First-principles data

rev-vdW-DF2 run on CoCuNi [No. 129] (remark: doubtful: it includes the strain energy of another functional's geometry) finished: formation energy from the elements = 0.02 eV/atom
DFT (LDA) run on Ag4NiSc5 (110) [No. 123], 9.3 Å thick film finished: vacuum work function = 3.19 eV
hybrid DFT (HSE06) run on CoFe2Pt3, (010)-oriented slab, film thickness ca. 11 Å, Miller indices {110} referred to the underlying tetragonal lattice finished: vacuum work function = 4.75 eV
DFT (r2SCAN) run on TaPt2 [Immm], neutral Ta vacancy, 27-atom cell, Ta-rich finished: formation energy = 3.51 eV
hybrid DFT (HSE06) run on AlCaPtSr (11-20) [No. 160], 10.8 Å thick film (remark: doubtful: it includes the strain energy of another functional's geometry) finished: surface energy = 0.73 J/m^2
rSCAN run on Pb4S4SnTe [No. 160] finished: calculated Eg^dir = 0.560 eV
DFT (LDA) run on AuBa2Ge3Pd4 [No. 115], point defect v_Ge^{0} (4-fold site), 30-atom host supercell finished: DOS near EF (about ±0.4 eV) = 0.485 states/eV per atom
DFT-PBEsol run on CsRbHgF6 [P3m1], neutral F interstitial, 27-atom cell (remark: doubtful: the cells may differ in a second way, such as a distortion that only some of them made, so their differences needn't come from the stated change) finished: DOS near EF (about ±0.4 eV) = 0.512 states/eV per atom
DFT (r2SCAN) run on Nb4PdTa5 [No. 123], point defect v_Ta^{0} (next to 8 Nb and 6 Ta), 40-atom supercell, elemental reference states finished: formation energy = 3.18 eV
rMS-RPBEl run on Mg4Co [C2/c], (001) surface, 15.6 Å film (remark: doubtful: it includes the strain energy of another functional's geometry) finished: surface energy = 0.87 J/m^2
hybrid DFT (HSE06) run on Cd3Mg3S2Te4 [No. 1], point defect Bi_Te (site 3 of 4), 1 in every 12 substituted (remark: doubtful: it includes the strain energy of another functional's geometry) finished: substitutional energy = 2.56 eV
hybrid DFT (HSE06) run on AlCu4Ge3Y2 [No. 21], point defect Sn_Ge (5-fold site), 1 in every 9 substituted finished: DOS near EF (about ±0.4 eV) = 0.265 states/eV per atom
rVV10 run on ordered PtS0.75Se1.25 [No. 6], atomically thin sheet, 2 layers thick (remark: doubtful) finished: electron affinity (EA) = 4.83 eV
DFT (r2SCAN) run on Mg2Zn2SSeTe2 [P-4] finished: volume per atom = 26.5 Å³/atom
SOGGA11 run on Ba2CsNb3O10 [No. 123], point defect v_Ba^{0}, 32-atom host supercell (remark: doubtful: the moment doesn't fit the electron count, so bands are partly filled on this k-mesh) finished: net μ_spin per cell = 1.876 Bohr magnetons, max. atomic spin moment ms = 0.397 Bohr magnetons
r²SCAN+D3(BJ) run on ordered In0.25Ga0.75Te0.75Se0.25 [No. 156], point defect Hg_Ga (site 1 of 3), 1 in every 12 substituted (remark: doubtful: the moment doesn't fit the electron count, so bands are partly filled on this k-mesh) finished: net μ_spin per cell = 0.556 Bohr magnetons, max. atomic spin moment ms = 0.029 Bohr magnetons